Calculated properties

Within transition-state theory on HSE06-D3(BJ)//r²SCAN+rVV10 with a CCSD(T) cluster correction, the etch step (*O)SiF3 + CHF3(g) → *OCHF2 + SiF4(g) (CHF3 breaking the last Si-O back bond; once the site has reacted with 2 HF) on amorphous SiO₂ with a surface OH density of 4.1 nm⁻² (initial d(Si-F) = 1.56, 1.57, 1.57 Å and d(Si-O) = 1.60 Å at the reacting Si, 1.60 Å bond broken, cell area 1.45 nm²) (remark: r2SCAN+rVV10 missed its lab check on barriers; one patch of a glass that a learned potential made; one site of one small amorphous model; the saddle may be that of another motion; the surface is metastable, as it has a lower form) is found to have a log10 reaction rate (s⁻¹ per free site, from gas, 1 Torr, 25 °C) of -33.1, a log10 reaction rate (s⁻¹ per free site, from gas, 1 Torr, 250 °C) of -18.1, a log10 reaction rate (s⁻¹ per free site, from gas, 1 Torr, 600 °C) of -10.0, a log10 k (k in s⁻¹, reaction from the adsorbed state, 25 °C) of -25.5 and a log10 k (k in s⁻¹, reaction from the adsorbed state, 250 °C) of -9.3.